CCSD(T)//ωB97X-D3(BJ) predicts that the gas-phase dissociative electron attachment e⁻ + SrH2 → SrH⁻ + H (remark: not checked against measurements) has a thermochemical threshold energy at 0 K of 1.45 eV.
PBE0-D3(BJ)//ωB97X-D3(BJ) predicts that the gas-phase dissociative ionization e⁻ + MoO2(NMe2)2 → MoO(NMe2)2⁺ + O + 2 e⁻ (remark: not checked against measurements) has a thermochemical threshold energy at 0 K of 12.73 eV.
PBE0-D3(BJ)//ωB97X-D3(BJ) gives the gas-phase ion-pair dissociation e⁻ + C5F12 → CF3CF2CFCF2CF3⁺ (rearranged) + F⁻ + e⁻ (parent molecule: perfluoropentane) (remark: not checked against measurements) a thermochemical threshold energy at 0 K of 10.79 eV.
PBE0-D3(BJ)//ωB97X-D3(BJ) gives the gas-phase dissociative electron attachment e⁻ + MeNHNH2 → NH2NHCH2⁻ (as loosely held pieces) + H (parent molecule: methylhydrazine) (remark: not checked against measurements) a thermochemical threshold energy at 0 K of 2.65 eV.